Calculated properties

Ti2NbNi (space group P4/mmm); r²SCAN (remark: elastically unstable); elastic modulus c11: 165 GPa; elastic modulus c12: 184 GPa; elastic modulus c13: 126 GPa; elastic modulus c33: 162 GPa; elastic modulus c44: 55.9 GPa; elastic modulus c66: 50.6 GPa
Ba3Pb2(BO3)3Cl (space group C2221); r²SCAN; elastic modulus c44: 28.4 GPa; elastic modulus c55: 31.6 GPa; elastic modulus c66: 23.5 GPa
monazite-type CePO4; r²SCAN+U; elastic modulus c11: 257 GPa; elastic modulus c12: 74.2 GPa; elastic modulus c13: 72.8 GPa; elastic modulus c22: 209 GPa; elastic modulus c23: 74.3 GPa; elastic modulus c33: 186 GPa
YVSe4 (space group P-1); r²SCAN+rVV10; elastic modulus c11: 56.9 GPa; elastic modulus c12: 9.9 GPa; elastic modulus c13: 13.3 GPa; elastic modulus c22: 44.8 GPa; elastic modulus c23: 6.8 GPa; elastic modulus c33: 28.9 GPa
C14H8N6Ni2 (space group C2/c); r²SCAN+rVV10; elastic modulus c11: 48.9 GPa; elastic modulus c12: 19.3 GPa; elastic modulus c13: 23.2 GPa; elastic modulus c22: 40.7 GPa; elastic modulus c23: 18.4 GPa; elastic modulus c33: 29.1 GPa
alpha-ZrNCl (space group Pmmn); r²SCAN+rVV10; elastic modulus c44: 12.7 GPa; elastic modulus c55: 16.6 GPa; elastic modulus c66: 87.2 GPa
Cu2InGaTe2Se2 (space group C2); r²SCAN+rVV10; elastic modulus c44: 33.6 GPa; elastic modulus c55: 15.6 GPa; elastic modulus c66: 34.7 GPa; elastic modulus c15: 1.1 GPa; elastic modulus c25: 0.0 GPa; elastic modulus c35: 0.1 GPa
Ti6RhPt5 (space group C2/m); r²SCAN; elastic modulus c11: 372 GPa; elastic modulus c12: 102 GPa; elastic modulus c13: 154 GPa; elastic modulus c22: 382 GPa; elastic modulus c23: 131 GPa; elastic modulus c33: 359 GPa
V3Ni4As4 (space group Pm); r²SCAN; elastic modulus c46: 4.7 GPa
MoRh6Ir2 (space group C2/m); r²SCAN; elastic modulus c46: 1.0 GPa
Ta2Se3 (space group C2/m); r²SCAN; elastic modulus c44: 70.2 GPa; elastic modulus c55: 39.1 GPa; elastic modulus c66: 53.4 GPa; elastic modulus c15: -22.4 GPa; elastic modulus c25: -25.1 GPa; elastic modulus c35: -36.9 GPa
BaCaFe4O7 (space group Cc); r²SCAN+U; elastic modulus c11: 157 GPa; elastic modulus c12: 84.5 GPa; elastic modulus c13: 76.7 GPa; elastic modulus c22: 149 GPa; elastic modulus c23: 76.5 GPa; elastic modulus c33: 151 GPa
Sc2NiSi (space group P21/m); r²SCAN; elastic modulus c11: 185 GPa; elastic modulus c12: 72.5 GPa; elastic modulus c13: 51.0 GPa; elastic modulus c22: 181 GPa; elastic modulus c23: 90.5 GPa; elastic modulus c33: 131 GPa
CaLa5S8 (space group I-4); r²SCAN; elastic modulus c16: 3.6 GPa
CrMoF6 (space group R-3); r²SCAN+U; elastic modulus c15: -9.7 GPa
Nb4ZnC2 (space group Cmcm); r²SCAN; elastic modulus c44: 96.6 GPa; elastic modulus c55: 143 GPa; elastic modulus c66: 174 GPa
Zr2RuAu (space group P4/mmm); r²SCAN; elastic modulus c11: 236 GPa; elastic modulus c12: 110 GPa; elastic modulus c13: 142 GPa; elastic modulus c33: 199 GPa; elastic modulus c44: 42.1 GPa; elastic modulus c66: 40.1 GPa
FePd5 (space group Cmmm); r²SCAN; elastic modulus c11: 234 GPa; elastic modulus c12: 164 GPa; elastic modulus c13: 159 GPa; elastic modulus c22: 242 GPa; elastic modulus c23: 154 GPa; elastic modulus c33: 236 GPa
Sc2TiInC (space group P4/mmm); r²SCAN; elastic modulus c11: 248 GPa; elastic modulus c12: 34.7 GPa; elastic modulus c13: 55.0 GPa; elastic modulus c33: 274 GPa; elastic modulus c44: 94.5 GPa; elastic modulus c66: 79.9 GPa
AgIn5S8 (space group C2); r²SCAN+rVV10; elastic modulus c11: 61.2 GPa; elastic modulus c12: 29.8 GPa; elastic modulus c13: 12.9 GPa; elastic modulus c22: 47.7 GPa; elastic modulus c23: 29.9 GPa; elastic modulus c33: 60.4 GPa
Pd4Ga3Al (space group R3); r²SCAN; elastic modulus c15: -0.4 GPa
LaTaO4 (space group P21/c); r²SCAN; elastic modulus c11: 177 GPa; elastic modulus c12: 122 GPa; elastic modulus c13: 115 GPa; elastic modulus c22: 259 GPa; elastic modulus c23: 157 GPa; elastic modulus c33: 332 GPa
Mn2TiV3(PO4)6 (space group P1); r²SCAN+U; elastic modulus c45: 1.6 GPa; elastic modulus c46: -3.5 GPa; elastic modulus c56: -3.6 GPa
K4GeO4 (space group P-1); r²SCAN; elastic modulus c11: 64.1 GPa; elastic modulus c12: 25.2 GPa; elastic modulus c13: 31.2 GPa; elastic modulus c22: 67.3 GPa; elastic modulus c23: 35.7 GPa; elastic modulus c33: 56.3 GPa